DFT results

compound  system  theory  result
gaseous PtO(OH)⁺  singlet, cation of: hydroxooxoplatinum  ωB97X-D3(BJ)  stockholder (Hirshfeld) charge on Pt 0.83 e; Hirshfeld atomic charge of the terminal O on the Pt centre 0.01 e; charge on the hydroxy group from Hirshfeld population analysis 0.16 e
gaseous Pt(OH)⁻  singlet, anion of: hydroxoplatinum  ωB97X-D3(BJ)  stockholder (Hirshfeld) charge on Pt -0.62 e; charge on the hydroxy group from Hirshfeld population analysis -0.38 e
gaseous PtOBr⁺  triplet, cation of: bromooxoplatinum  ωB97X-D3(BJ)  stockholder (Hirshfeld) charge on Pt 0.82 e; stockholder (Hirshfeld) charge on O 0.01 e; stockholder (Hirshfeld) charge on Br 0.17 e; Pt Hirshfeld spin population 0.89; O Hirshfeld spin population 1.03; Br Hirshfeld spin population 0.08
gaseous PtHMe3⁻  doublet, anion of: hydridotrimethylplatinum  ωB97X-D3(BJ)  stockholder (Hirshfeld) charge on Pt 0.19 e; Hirshfeld atomic charge of the terminal H on the Pt centre -0.12 e; lowest Hirshfeld charge on a single methyl ligand -0.41 e; q_max (Hirshfeld, single CH3 ligand) -0.25 e; Pt Hirshfeld spin population 0.62; unpaired spin population on the terminal H of the central Pt from Hirshfeld analysis 0.14
gaseous PtMe2⁺  doublet, cation of: dimethylplatinum  ωB97X-D3(BJ)  stockholder (Hirshfeld) charge on Pt 0.74 e; Hirshfeld partial charge on each Me ligand 0.13 e; Pt Hirshfeld spin population 0.88; Hirshfeld spin population ρ_spin of each coordinated methyl group 0.06
gaseous PtF3⁻  singlet, anion of: platinum trifluoride  ωB97X-D3(BJ)  stockholder (Hirshfeld) charge on Pt 0.24 e; least positive fluorine partial atomic charge (Hirshfeld) -0.45 e; maximum Hirshfeld partial charge among the F atoms -0.35 e
gaseous Pt(CO)4⁺  doublet, cation of: tetracarbonylplatinum  ωB97X-D3(BJ)  stockholder (Hirshfeld) charge on Pt 0.36 e; q_Hirshfeld per CO ligand 0.16 e; Pt Hirshfeld spin population 0.49; spin population of each coordinated CO from Hirshfeld analysis 0.13
gaseous PtH2  name: platinum dihydride  ωB97X-D3(BJ)  stockholder (Hirshfeld) charge on Pt 0.07 e; per-atom H Hirshfeld charge -0.03 e
gaseous Pt(OH)⁺  triplet, cation of: hydroxoplatinum  ωB97X-D3(BJ)  stockholder (Hirshfeld) charge on Pt 0.89 e; charge on the hydroxy group from Hirshfeld population analysis 0.11 e; Pt Hirshfeld spin population 1.46; unpaired spin population on the hydroxyl ligand from Hirshfeld analysis 0.54
gaseous Pt(MeCp)⁺  singlet, cation of: (methylcyclopentadienyl)platinum  ωB97X-D3(BJ)  stockholder (Hirshfeld) charge on Pt 0.50 e; net charge on the methylcyclopentadienyl ligand from Hirshfeld population analysis 0.50 e